First-principles data

| crystal | symmetry | method | result |
|---|---|---|---|
| clinopyroxene CaZnGe2O6 | C2/c | r²SCAN | effective mass of holes at 18° to the a-axis 2.3 m_0; effective mass of holes at 18° to the ab-plane normal 8.6 m_0; hole effective mass along [010] 9.7 m_0 |
| ZnCaRb₂As₂ | Ibam, No. 72 | r²SCAN+rVV10 | effective mass of holes in the a direction 0.57 m_0; c-axis hole effective mass 2.7 m_0; hole effective mass along [010] 4.5 m_0 |
| K3Na3ScCl8 | R-3m | r²SCAN+rVV10 | m_h (∥ ab) 23 m_0 |
| CeOBr₂ | P6₃/mmc, No. 194 | r²SCAN+rVV10 | m_h (∥ ab) 2.0 m_0; c-axis hole effective mass 1.3 m_0 |
| YSbBr6 | C2 | r²SCAN+rVV10 | m_h at 17° to the (100) plane normal 1.2 m_0; m_h* (17° from c) 2.6 m_0; hole effective mass along [010] 3.4 m_0 |
| VRb₃S₄ | Pnma, No. 62 | r²SCAN+rVV10 | effective mass of holes in the a direction 3.1 m_0; hole effective mass along [010] 3.2 m_0; c-axis hole effective mass 7.9 m_0 |
| Pd₂Y₂O₅ | P4₂/m, No. 84 | r²SCAN | m_h (∥ ab) 3.1 m_0; c-axis hole effective mass 3.6 m_0 |
| CrSrF₄ | C2/c, No. 15 | r²SCAN+U | hole effective mass along [010] 12 m_0; c-axis hole effective mass 14 m_0; m_h* normal to the bc plane 27 m_0 |